{"compound": "MnCs2Br4", "space_group": "P42/nnm", "experiment": "MnCs2Br4 (orthorhombic, Pnma): density 3.81 g/cm³ (flotation)", "method": "r²SCAN", "volumetric mass density [g/cm3]": 3.76, "cohesive energy E_c [eV per atom]": 3.10}
{"compound": "Ca2SiO4", "space_group": "Pbam", "experiment": "Ca2SiO4 (β, P21/c): density 3.2 g/cm³", "method": "r²SCAN", "volumetric mass density [g/cm3]": 3.70, "energy relative to competing phases [meV atom⁻¹]": 301, "cohesive energy E_c [eV per atom]": 5.91}
{"compound": "Zr2VMo5N3", "space_group": "P4/mmm", "method": "r²SCAN", "volumetric mass density [g/cm3]": 8.57, "energy relative to competing phases [meV atom⁻¹]": 87, "cohesive energy E_c [eV per atom]": 6.19, "total density of states (TDOS) at E_F [per eV per atom]": 0.49}
{"compound": "In2Sc2N3", "space_group": "P4/mmm", "method": "r²SCAN", "volumetric mass density [g/cm3]": 5.99, "energy relative to competing phases [meV atom⁻¹]": 285, "cohesive energy E_c [eV per atom]": 4.88, "total density of states (TDOS) at E_F [per eV per atom]": 0.09}
{"compound": "AlPtBiSe4", "space_group": "P21/m", "method": "r2SCAN+rVV10", "volumetric mass density [g/cm3]": 7.06, "energy relative to competing phases [meV atom⁻¹]": 87, "cohesive energy E_c [eV per atom]": 3.88}
{"compound": "GaCu2Ba3", "space_group": "C2/m", "method": "r²SCAN", "volumetric mass density [g/cm3]": 4.44, "cohesive energy E_c [eV per atom]": 2.95}
{"compound": "Ba3MnTa2O9", "space_group": "P-3m1", "experiment": "density 7.709 g/cm³ (perovskite, theoretical density from lattice constants)", "method": "r2SCAN+U", "volumetric mass density [g/cm3]": 7.66, "energy relative to competing phases [meV atom⁻¹]": -69}
{"compound": "ScTaO7S", "space_group": "C2/c", "method": "r2SCAN+rVV10", "volumetric mass density [g/cm3]": 5.04, "cohesive energy E_c [eV per atom]": 6.22}
{"compound": "GaIrAg2", "space_group": "Fm-3m", "method": "r²SCAN", "volumetric mass density [g/cm3]": 12.54, "energy relative to competing phases [meV atom⁻¹]": 573, "cohesive energy E_c [eV per atom]": 3.57, "total density of states (TDOS) at E_F [per eV per atom]": 0.44}
{"compound": "wurtzite AlSb", "experiment": "AlSb (F-43m): density 4.26 g/cm³ (300 K), cohesive energy 652 kJ/mol (heats of formation)", "method": "r2SCAN+rVV10", "volumetric mass density [g/cm3]": 4.23, "cohesive energy E_c [eV per atom]": 3.50}
{"compound": "GaGdO2", "space_group": "P21", "method": "r²SCAN", "volumetric mass density [g/cm3]": 7.21, "energy relative to competing phases [meV atom⁻¹]": 76, "cohesive energy E_c [eV per atom]": 5.85, "total density of states (TDOS) at E_F [per eV per atom]": 0.05}
{"compound": "Tl4O(CO3)", "space_group": "Pc", "method": "r²SCAN", "volumetric mass density [g/cm3]": 7.83, "energy relative to competing phases [meV atom⁻¹]": 8, "cohesive energy E_c [eV per atom]": 4.07}
{"compound": "SnSb2Se3S", "space_group": "Pnma", "method": "r2SCAN+rVV10", "volumetric mass density [g/cm3]": 5.85, "energy relative to competing phases [meV atom⁻¹]": 51, "cohesive energy E_c [eV per atom]": 3.20}
{"compound": "MnLuB2", "space_group": "Pnma", "method": "r²SCAN", "volumetric mass density [g/cm3]": 9.01, "energy relative to competing phases [meV atom⁻¹]": 49, "cohesive energy E_c [eV per atom]": 5.53, "total density of states (TDOS) at E_F [per eV per atom]": 0.17}
{"compound": "MgNb2N4", "space_group": "P3", "method": "r2SCAN+rVV10", "volumetric mass density [g/cm3]": 5.05, "energy relative to competing phases [meV atom⁻¹]": 77, "cohesive energy E_c [eV per atom]": 6.11, "total density of states (TDOS) at E_F [per eV per atom]": 0.12}
{"compound": "Pd2CuF6", "space_group": "P21/c", "method": "r²SCAN", "volumetric mass density [g/cm3]": 5.53, "energy relative to competing phases [meV atom⁻¹]": 38, "cohesive energy E_c [eV per atom]": 3.44}
{"compound": "PdNiO3", "space_group": "C2/m", "method": "r2SCAN+U", "volumetric mass density [g/cm3]": 6.30}
{"compound": "Zn2CdS3", "space_group": "Cc", "method": "r²SCAN", "volumetric mass density [g/cm3]": 4.40, "energy relative to competing phases [meV atom⁻¹]": 10, "cohesive energy E_c [eV per atom]": 3.06}
{"compound": "Mg4Sr", "space_group": "P4/nmm", "system": "no spin", "method": "r²SCAN", "volumetric mass density [g/cm3]": 2.11, "cohesive energy E_c [eV per atom]": 1.75, "total density of states (TDOS) at E_F [per eV per atom]": 0.359}
{"compound": "Zr2SiN4", "space_group": "P63/mmc", "method": "r²SCAN", "volumetric mass density [g/cm3]": 5.69, "energy relative to competing phases [meV atom⁻¹]": 134, "cohesive energy E_c [eV per atom]": 6.53}
{"compound": "Mn2CaGeN4", "space_group": "Pm", "method": "r²SCAN", "volumetric mass density [g/cm3]": 5.15, "energy relative to competing phases [meV atom⁻¹]": 123, "cohesive energy E_c [eV per atom]": 4.52}
{"compound": "TmB12C2", "space_group": "Immm", "method": "r²SCAN", "volumetric mass density [g/cm3]": 4.73, "energy relative to competing phases [meV atom⁻¹]": 151, "total density of states (TDOS) at E_F [per eV per atom]": 0.10}
{"compound": "FeCoLi4S4", "space_group": "Cm", "method": "r²SCAN", "volumetric mass density [g/cm3]": 2.62, "cohesive energy E_c [eV per atom]": 3.82}
{"compound": "TiSc2SrS6", "space_group": "P-3m1", "method": "r²SCAN", "volumetric mass density [g/cm3]": 3.04, "energy relative to competing phases [meV atom⁻¹]": 165, "cohesive energy E_c [eV per atom]": 5.13}